{"formula": "In8As7Sb", "sg": "R3", "xc": "SevenNet-0 (machine-learned potential)", "bulk modulus B0 [GPa]": 45}
{"formula": "Y2AuZn3", "sg": "P4mm", "xc": "GGA-PBEsol", "bulk modulus B0 [GPa]": 77}
{"formula": "Co2P2U", "sg": "P4/nmm", "xc": "GGA-PBEsol", "bulk modulus B0 [GPa]": 215}
{"formula": "Au3Mn", "sg": "Pm-3m", "xc": "GGA-PBEsol", "remark": "not the ground state", "bulk modulus B0 [GPa]": 155}
{"formula": "BaNi2Si", "sg": "P6_3/mmc", "xc": "GGA-PBEsol", "bulk modulus B0 [GPa]": 80}
{"formula": "Hf5N2Zr", "sg": "C2", "xc": "SevenNet-0 (machine-learned potential)", "bulk modulus B0 [GPa]": 160}
{"formula": "GaN6Sc4Y", "sg": "P3m1", "xc": "r²SCAN", "bulk modulus B0 [GPa]": 205}
{"formula": "NbV5", "sg": "P-3m1", "xc": "GGA-PBEsol", "bulk modulus B0 [GPa]": 192}
{"formula": "InMo4Ti", "sg": "F-43m", "case": "using the TiFe4In cell parameters", "xc": "PET-OMat-S (machine-learned potential)", "bulk modulus B0 [GPa]": 468}
{"formula": "BaPbY", "sg": "I4/mmm", "xc": "PET-MAD-S 1.6 (machine-learned potential)", "bulk modulus B0 [GPa]": 33}
{"formula": "PtS3SeTa", "sg": "P3m1", "xc": "rVV10", "bulk modulus B0 [GPa]": 48}
{"formula": "AgCaScTe3", "sg": "Cmcm", "xc": "GGA-PBEsol", "bulk modulus B0 [GPa]": 46}
{"formula": "Au2In2S3Te", "sg": "C2", "xc": "r²SCAN", "bulk modulus B0 [GPa]": 23}
{"formula": "CCr2Zn", "sg": "R-3m", "xc": "SevenNet-0 (machine-learned potential)", "bulk modulus B0 [GPa]": 154}
{"formula": "AgAuPd8", "sg": "P2/m", "xc": "EAM (force field)", "bulk modulus B0 [GPa]": 179}
{"formula": "Cu2In3Y3", "sg": "P-62m", "xc": "SevenNet-l3i5 (machine-learned potential)", "bulk modulus B0 [GPa]": 65}
{"formula": "C16H8Br2As2O2", "sg": "P21/c", "xc": "MACE-MPA-0+D3(BJ) (machine-learned potential)", "remark": "doubtful: the cells may differ in a second way, such as a distortion that only some of them made, so their differences needn't come from the stated change", "bulk modulus B0 [GPa]": 17}
{"formula": "Cd6Hg2Se5Te3", "sg": "P3m1", "xc": "PET-OMAD-S (machine-learned potential)", "bulk modulus B0 [GPa]": 46}
{"formula": "MnSe", "sg": "P6_3/mmc", "xc": "SOGGA", "remark": "not the ground state", "bulk modulus B0 [GPa]": 48}
{"formula": "Cr7Ga", "sg": "I4/mmm", "xc": "GGA-PBEsol", "remark": "doubtful", "bulk modulus B0 [GPa]": 135}
{"formula": "SSb", "sg": "P-3m1", "xc": "rVV10", "bulk modulus B0 [GPa]": 39}
{"formula": "Al2Co4CrOs", "sg": "R-3m", "xc": "PET-OMat-S (machine-learned potential)", "bulk modulus B0 [GPa]": 212}
{"formula": "HfPd2Cu", "sg": "P4/mmm", "xc": "PET-MAD-S 1.6 (machine-learned potential)", "bulk modulus B0 [GPa]": 158}
{"formula": "AgO3Ta", "sg": "Pm-3m", "xc": "GGA-PBEsol", "bulk modulus B0 [GPa]": 223}
{"formula": "Ba2IrO4", "sg": "I4/mmm", "xc": "r²SCAN", "bulk modulus B0 [GPa]": 127}
{"formula": "V3W6Mo2", "sg": "C2/m", "xc": "PET-OMat-S (machine-learned potential)", "bulk modulus B0 [GPa]": 258}
{"formula": "Ca3Cd2Cu2P4", "sg": "P-3m1", "case": "using the Ca3Cu2Zn2P4 cell parameters", "xc": "r²SCAN", "bulk modulus B0 [GPa]": 97}
{"formula": "CsPdRbSi2", "sg": "P3m1", "xc": "PET-OMat-S (machine-learned potential)", "bulk modulus B0 [GPa]": 19}
{"formula": "AgBa2GaO4", "sg": "P4/mmm", "xc": "HSE", "bulk modulus B0 [GPa]": 94}
{"formula": "CdCs2O4Ti", "sg": "I-4", "xc": "r²SCAN", "bulk modulus B0 [GPa]": 48}
{"formula": "In2Lu6Zn", "sg": "P-62m", "xc": "PET-OMat-S (machine-learned potential)", "bulk modulus B0 [GPa]": 55}
{"formula": "AgPdSr2", "sg": "Fm-3m", "xc": "MACE-MPA-0 (machine-learned potential)", "bulk modulus B0 [GPa]": 30}